gaseous MoCl3(PMe3) (name: trichloro(trimethylphosphine)molybdenum) was studied in B2GP-PLYP-D3(BJ)//ωB97X-D3(BJ) (remark: not checked against measurements), where its anion vertical detachment energy equals 2.91 eV.

Within PBE0-D3(BJ)/SMD//B3LYP-D4 with 12 explicit outer waters, the aqueous protolytic equilibrium [Pt(OH)2(H2O)4]²⁺ ⇄ [Pt(OH)3(H2O)3]⁺ + H⁺ (remark: the same calculation in ωB97M-V/SMD missed its lab check; the method's mean absolute error on like measurements is 2.2 log units) is found to have a pKa at 25 °C of -2.4.

fluorine substituting for oxygen in amorphous indium gallium zinc oxide (In:Ga:Zn = 1:3:2) (O site with bonds of 1.85 Å to Ga, 2.06 and 2.12 Å to In and 2.47 Å to Zn before substitution) was studied in DD-PBE0 (remark: a learned potential made the glass; not checked against measurements; one site in one model; the ion has left its site, so it's more like an interstitial near a neutral vacancy), where its transition level below conduction band (+1/-1) equals 0.05 eV.

Within ωB97X-D3(BJ), the homogeneous gas reaction in which SiHCl3 and Zn(C2H5)2 swap ligands to yield SiCl3CH2CH3 and ZnH(C2H5) is found to have a reaction entropy at 298 K and 1 bar of -6.7 J/(mol K) and a zero-point contribution to the reaction enthalpy of -2.1 kJ/mol.

the reaction H2O* → OH* + H* on Ru(0001) precovered with 1.9 (EtCp) per nm² (1.59 nm² cell) was studied in harmonic transition-state theory on optB88-vdW//rev-vdW-DF2 (remark: the same calculation in rev-vdW-DF2 missed its lab check on clean surfaces' barriers; any barrier to entering the layer is left out), where its log10 of the reaction probability per collision from the gas (300 °C, if the layer doesn't block it) equals -2.8.

a substitutional nitrogen impurity (N_O) in an amorphous oxide of In and Ga in the atomic ratio 2:1 (O site, originally CN = 3 with r(O–Ga) = 1.86, 1.94 Å and r(O–In) = 2.26 Å) was studied in DFT (r2SCAN) (remark: a learned potential made the glass; not checked against measurements, and a related check on crystals missed; the RPA puts such levels lower in energy; one site in one model), where its transition level below conduction band (+1/-1) equals 0.36 eV.

Within HISS, a vacancy of O in monoclinic HfO2 (P21/c) (on the O site with 3 Hf neighbours at a mean 2.08 Å, net spin 1 μB at charge +1 and 0 μB at charge 0, in a metastable form at charge 0) (remark: such values missed their lab check) is found to have an emission width at 0 K (electron capture at charge +1) of 0.47 eV.

the silylation channel of the gas-phase MoO2Br2 + SiHCl3 reaction leading to MoO2(SiCl3)Br + HBr was studied in CCSD(T)//ωB97X-D3(BJ) (remark: not checked against measurements; its basis overbinds saddles with such heavy atoms, so the barrier is probably too low), where its activation enthalpy at 298 K (from separated reactants, singlet path) equals 169.7 kJ/mol.

Within PBEsol ΔSCF on HSE06 geometries, an O atom (bonded to 1 Si at 1.62 Å and 1 Al at 1.75 Å with an angle of 125°; 0.9 Å into the amorphous SiO2 from the interface at the metal face (0001) of Al0.25Ga0.75N) in a stack of SiO2/Al0.25Ga0.75N (polar faces) (remark: atoms' shifts narrowly missed their lab check; one small model of the interface) is found to have a core-level O 1s binding-energy shift (relative to the mean line inside the amorphous SiO2) of -1.10 eV, an initial-state part of the O 1s shift (relative to the mean line inside the amorphous SiO2) of -0.44 eV and a final-state (screening) part of the O 1s shift (relative to the mean line inside the amorphous SiO2) of -0.66 eV.

Within HSE06 on r2SCAN geometries, an H atom (neighbours In at 1.69 Å (which has 4 O); nearest O at 2.28 and 2.39 Å) at interstitial H (charge -1; as H on metal; nearest metals In at 1.7 Å, Ga at 2.3 Å, In at 3.0 Å, Ga at 3.2 Å and Ga at 3.2 Å) in indium gallium oxide (amorphous, 3 In per 1 Ga) (remark: such values missed their lab check, which had only other elements; a learned potential made the glass; the structure isn't a minimum in HSE06; usually not the lowest form at this charge; includes a lasting rearrangement of the glass) is found to have a quadrupole coupling C_Q of ²H of 0.077 MHz and a field-gradient asymmetry η of 0.11.

Within ωB97M-V//ωB97X-D3(BJ), the reaction RuO3(g) + e⁻ → RuO2⁺(g) + O(g) + 2e⁻ (remark: not checked against measurements; unsure, as CCSD(T) disagrees) is found to have a thermochemical threshold energy at 0 K of 13.95 eV.

the interface formed by two C54-structured TiSi2 (001) surfaces separated by a layer of sulfur (6.8 atoms/nm²) (stack given bottom-up, no twist between close-packed rows, shortest axis a, longest axis c) was studied in LAK + Landauer transport (remark: the same calculation in r2SCAN missed its lab check on sharp joins of pure metals; an idealized interface; a lower structure may exist), where its specific resistance equals 2.59 fΩ m², its mean electron reflection probability equals 58.5 % and its Landauer conductance per area equals 0.2254 ×10¹⁵ S/m².

the aqueous cleavage of the Si-O bond of Si(OH)2-O in the ring Si(OH)2O(SiH2O)2 (a cluster model of strained SiO2) by acid hydrolysis with H3O⁺ (3 additional explicit water molecules, 1 M etchant, associative mechanism) was studied in B3LYP-D4/C-PCM (remark: this method missed its lab check; probably too high, as the hydronium must stay beside the bond), where its Gibbs energy rise at 25 °C (between the two points that set ωB97M-V's barrier) equals 96.6 kJ/mol.

Within DFT (r2SCAN), H migration by the interstitial mechanism in NbN (P-6m2) (at the highest saddle for diffusion in three dimensions, H next to 1 N, host N displaced off the lattice sites) is found to have a shortest H-N distance of 1.04 Å, a distance of H from the nearest ideal N site (a vacated one) of 0.80 Å and a length of H's hop of 2.97 Å.

rutile-phase TiO2 containing 2 Y in place of Ti and 1 vacant O site per 8 formula units (most stable arrangement found, (110)-oriented film, -2% in-plane biaxial strain, P1 symmetry, axes of the ideal rutile cell, a ≤ b) was studied in r2SCAN+rVV10 (remark: not checked against measurements; for one orientation of the dopants; the cell is polar, so this may be a frozen ferroelectric's response; undoped rutile TiO2 comes out much too soft; includes local shifts around the defects), where its ionic polarization from formal charges equals 9.3 μC/cm².

P42/nmc tetragonal ZrO2 containing 6.25% titanium on the metal sites (film constrained in plane to the (001) net of the polar phase, biaxially strained by -2%, own lowest-energy orientation, alloy modeled by one Zr30Ti2O64 SQS) was studied in DFT (r2SCAN) (remark: not checked against measurements), where its shortest edge of the pseudocubic cell equals 4.951 Å, its middle edge of the pseudocubic cell equals 5.182 Å and its longest edge of the pseudocubic cell equals 5.276 Å.